Calculated properties

| Crystal | Space group | Case | Functional | Remark | Result |
|---|---|---|---|---|---|
| FeSi₁₆C₁₅ | Cm, No. 8 | - | r2SCAN meta-GGA | - | ρ_calc 3.37 g cm⁻³; E_hull (compound itself excluded from the hull) 161 meV atom⁻¹; energy of cohesion 6.19 eV/atom |
| Ag₄LiF₅ | I4, No. 79 | without spin polarization | r2SCAN meta-GGA | - | theoretical smallest valence-to-conduction band separation at the same k-point 0.76 eV |
| Tl₂ZnCl₄ (thallium tetrachlorozincate) | Pnma, No. 62 | (001) slab | r²SCAN+rVV10 | - | specific surface energy 0.16 J m⁻² |
| CuLaO₃ | R3̄c, No. 167 | - | r²SCAN+U | - | ρ_calc 7.21 g cm⁻³; E_hull (compound itself excluded from the hull) 14 meV atom⁻¹ |
| AlKAs₄ | Pnma, No. 62 | (001) slab | r2SCAN meta-GGA | may be polar | specific surface energy 0.60 J m⁻² |
| PaNaO₃ | R3c, No. 161 | - | r²SCAN+rVV10 | - | mean atomic volume 14.6 Å³/atom |
| Th₂CAs | R3̄m, No. 166 | - | r²SCAN+rVV10 | - | E_hull (compound itself excluded from the hull) 5 meV atom⁻¹; total density of states (TDOS) at EF 0.45 per eV per atom |
| Lu2AgZn | Fm-3m | (111) surface | r2SCAN meta-GGA | - | work function φ 3.10 eV |
| AlCo₂₈ | I4̄3m, No. 217 | - | r2SCAN meta-GGA | - | formation energy 0.01 eV/atom |
| Sr₇Na₂O₈ | R3̄m, No. 166 | (011̄2) slab | band alignment in G0W0 (on r²SCAN's bands) | from the mean of two faces 0.9 eV apart | E_vac − E_VBM (G0W0, lowest-energy surface) 5.02 eV; E_vac − E_CBM (G_0W_0) -0.82 eV |
| PbIn15O24 | P2 | - | HSE06 hybrid DFT | - | formation energy -1.57 eV/atom |
| Lu3Zr2N2 | P-3m1 | - | r2SCAN meta-GGA | - | magnetic moment 0.00 μB per atom |